DFT results

the reaction Ir(C2H4)2(acac)* → Ir(CH3C(O)CC(CH3)O)(C2H4)2* + H* on Ir(111) precovered with 11.2 Al per nm², 1.61 nm² cell, acac: acetylacetonate | harmonic transition-state theory on rev-vdW-DF2 (remark: this method missed its lab check on clean surfaces' barriers; the surface itself rearranges; an adsorbed state may be short-lived; the barrier may be too high, as the path starts above the reactants' lowest state; the search may have missed a lower arrangement of the layer; may be too fast, as any rise to the separated fragments isn't counted) | log10 k_fwd (s⁻¹) at 200 °C -3.8 | log10 k_fwd (s⁻¹) at 300 °C -0.6 | log10 k_fwd (s⁻¹) at 400 °C 1.7
H₂O₂* → 2 OH* on O-precovered Mo(110) (10.7 O/nm²), 1.12 nm² surface supercell | harmonic transition-state theory on rev-vdW-DF2 (remark: this method missed its lab check on clean surfaces' barriers; an adsorbed state may be short-lived; the layer has a lower arrangement that the search missed; no saddle, as the path falls straight to the products) | log10 k_fwd (s⁻¹) at 200 °C 13.0 | log10 k_fwd (s⁻¹) at 300 °C 13.1 | log10 k_fwd (s⁻¹) at 400 °C 13.1
the reaction AlH(EtCp)* → Al(EtCp)* + H* on Al-terminated Ni2Al3(10-11) | harmonic transition-state theory on optB88-vdW//rev-vdW-DF2 (remark: the same calculation in rev-vdW-DF2 missed its lab check on barriers) | log10 k_fwd (s⁻¹) at 200 °C 12.3 | log10 k_fwd (s⁻¹) at 300 °C 12.4 | log10 k_fwd (s⁻¹) at 400 °C 12.5 | lg(k_rev/s⁻¹) at 300 °C, site-normalised, unit coverages 9.9
the reaction CH3CH2I* → CH3CHI* + H* on Ni(111) | harmonic transition-state theory on r²SCAN+rVV10//rev-vdW-DF2 (remark: the same calculation in rev-vdW-DF2 missed its lab check on barriers; the path may rise further; only an estimate, as no saddle converged; a reactant or product has no intact minimum; further bonds break past the saddle) | log10 k_fwd (s⁻¹) at 200 °C 9.3 | log10 k_fwd (s⁻¹) at 300 °C 9.7 | log10 k_fwd (s⁻¹) at 400 °C 9.9 | log10 of the reactive sticking probability at 300 °C 0.0
the reaction RhCl(CO)* → RhCl* + CO* on Rh(100) | harmonic transition-state theory on rev-vdW-DF2 (remark: this method missed its lab check on barriers) | log10 k_fwd (s⁻¹) at 200 °C 8.7 | log10 k_fwd (s⁻¹) at 300 °C 9.5 | log10 k_fwd (s⁻¹) at 400 °C 10.0 | lg(k_rev/s⁻¹) at 300 °C, site-normalised, unit coverages 10.0
the reaction CH3CHCHC* → CH3CCHC* + H* on Co/Si-terminated CoSi2(110) | harmonic transition-state theory on r²SCAN+rVV10//rev-vdW-DF2 (remark: the same calculation in rev-vdW-DF2 missed its lab check on barriers) | log10 k_fwd (s⁻¹) at 200 °C 7.8 | log10 k_fwd (s⁻¹) at 300 °C 8.7 | log10 k_fwd (s⁻¹) at 400 °C 9.3 | lg(k_rev/s⁻¹) at 300 °C, site-normalised, unit coverages 9.0
reaction Al(N(CH3)2)2* → Al(N(CH3)2)* + N(CH3)2* on Al-terminated θ-CuAl2(001) precovered with 13.7 O per nm², 1.46 nm² surface supercell | harmonic transition-state theory on optB88-vdW//rev-vdW-DF2 (remark: the same calculation in rev-vdW-DF2 missed its lab check on clean surfaces' barriers; the surface itself rearranges; the layer rearranges into a lower form than its reference; the layer has a lower arrangement that the search missed; the saddle has no imaginary mode on a rigid slab; counts from the reactant's rearranged layer; may include a further rebuilding of the surface) | log10 k_fwd (s⁻¹) at 200 °C 11.6 | log10 k_fwd (s⁻¹) at 300 °C 11.9 | log10 k_fwd (s⁻¹) at 400 °C 12.1
the reaction Ru(C2H5)Cp(CO)2* → Ru(C2H5)Cp(CO)* + CO* on Ru(0001) precovered with 10.1 O per nm², 1.59 nm² cell | harmonic transition-state theory on optB88-vdW//rev-vdW-DF2 (remark: the same calculation in rev-vdW-DF2 missed its lab check on clean surfaces' barriers; may be too fast, as any rise to the separated fragments isn't counted) | log10 k_fwd (s⁻¹) at 200 °C 11.5 | log10 k_fwd (s⁻¹) at 300 °C 11.7 | log10 k_fwd (s⁻¹) at 400 °C 11.8
dissociation of adsorbed cyclo[C(CH₃)CH₂CH₂CH₂CH₂] into adsorbed cyclo[C(CH₃)CH₂CH₂CH₂CH] and adsorbed H on the Si-terminated (210) surface of HfSi (cell axes ordered b < c < a) | harmonic transition-state theory on r²SCAN+rVV10//rev-vdW-DF2 (remark: the same calculation in rev-vdW-DF2 missed its lab check on barriers) | log10 k_fwd (s⁻¹) at 200 °C 9.2 | log10 k_fwd (s⁻¹) at 300 °C 10.0 | log10 k_fwd (s⁻¹) at 400 °C 10.5 | lg(k_rev/s⁻¹) at 300 °C, site-normalised, unit coverages 7.9
reaction TiF4* + Al* → TiF3* + AlF* on Al-terminated γ-TiAl(110) precovered with 17.5 Al per nm², 1.37 nm² surface supercell | harmonic transition-state theory on RPBE//rev-vdW-DF2 (remark: the barrier may be too low, as DFT didn't follow the whole path; may be too fast, as any rise to the separated fragments isn't counted) | log10(kf/s⁻¹) at 200 °C, per site at unit coverages 6.4 | log10(kf/s⁻¹) at 300 °C, per site at unit coverages 7.7 | log10(kf/s⁻¹) at 400 °C, per site at unit coverages 8.6
the reaction AlFI3* → AlI3* + F* on Al-terminated D023-ZrAl3(110) | harmonic transition-state theory on r²SCAN+rVV10//rev-vdW-DF2 (remark: the same calculation in rev-vdW-DF2 missed its lab check on barriers; DFT didn't follow the whole path) | log10 k_fwd (s⁻¹) at 200 °C 4.2 | log10 k_fwd (s⁻¹) at 300 °C 5.7 | log10 k_fwd (s⁻¹) at 400 °C 6.8 | lg(k_rev/s⁻¹) at 300 °C, site-normalised, unit coverages -0.8
HfF₂(ads) → HfF(ads) + F(ads) on HfN(100) with mixed Hf/N termination | harmonic transition-state theory on optB88-vdW//rev-vdW-DF2 (remark: the same calculation in rev-vdW-DF2 missed its lab check on barriers) | log10 k_fwd (s⁻¹) at 200 °C -5.5 | log10 k_fwd (s⁻¹) at 300 °C -2.3 | log10 k_fwd (s⁻¹) at 400 °C 0.0 | lg(k_rev/s⁻¹) at 300 °C, site-normalised, unit coverages 4.9